DFT results

compound & symmetry & case & functional & near-Fermi-level density of states (DOS, window half-width ≈ 0.2 eV) [states/eV per atom] \\
\hline
VTiSiC3 & P3m1 & - & HISS & 0.226 \\
NbVB8 & C2/m & at 3 GPa & DFT (r2SCAN) & 0.310 \\
FrAgCuPo$_{2}$ & I$\bar{4}$m2, tetragonal & - & DFT (r2SCAN) & 0.434 \\
NbPdSi & P6$_{3}$/mmc, hexagonal & - & mBEEF & 0.486 \\